Computed values

nitrogen substituting for oxygen in amorphous indium gallium zinc oxide (In:Ga:Zn = 1:1:2), at an O site originally bonded to Zn at 1.96 Å, Zn at 1.97 Å, Zn at 2.12 Å, In at 2.17 Å by DD-PBE0 (remark: a learned potential made the glass; not checked against measurements, and a related check on crystals missed; a single hole may be bound too weakly; one site in one model) -> E_CBM - E(1+/0) 2.14 eV, E_CBM - E(0/1−) 1.16 eV, E(1+/0) - E_VBM 1.24 eV, E(0/1−) - E_VBM 2.22 eV
otherwise H-saturated Si(110) surface, band of the antisymmetric Si-Cl stretch of Cl bonded to Si (2 modes per cell) at the reacting site after the step SiHCl3(g) → SiCl3* + H* (at two bonded surface atoms (bare Si and bare Si)), 1.3 nm² cell by rev-vdW-DF2 (remark: the product may have lower forms) -> bond length averaged over the stretching bonds 2.069 Å
a Si dangling bond (backed by three Si) near the interface of Al2O3 on Si(001), 0.9 Å into the Si from interface 1, the upper (001) face of Si against Al2O3, total charge 0, reaction: Si• + H2 → Si-H + H by LC-ωPBE + transition-state theory with a kT/h prefactor (remark: one path at one site in one model; the bonds that change differ from those named; the released atom ends up bonded, not free; the same calculation in HSE06 missed its lab check) -> log10 of the ZPE-corrected forward rate constant in s⁻¹ at 125 °C 1.0, log10 of the ZPE-corrected forward rate constant in s⁻¹ at 400 °C 6.1, log10(k_rev/s⁻¹) with zero-point energy correction at 125 °C -7.3, log10(k_rev/s⁻¹) with zero-point energy correction at 400 °C 1.2
surface dissociation step CH3Cl* + * → CH3* + Cl* on Ni/Si-terminated NiSi(111) by harmonic transition-state theory on rev-vdW-DF2 (remark: this method missed its lab check on barriers) -> log10 of the rate constant of the forward reaction in s⁻¹ at 200 °C 8.8, log10 of the rate constant of the forward reaction in s⁻¹ at 300 °C 9.5, log10 of the rate constant of the forward reaction in s⁻¹ at 400 °C 10.1, log10 k_b (s⁻¹ per site, unit coverages) at 300 °C -11.6, log10 of the reaction probability per gas-surface collision at 300 °C -2.1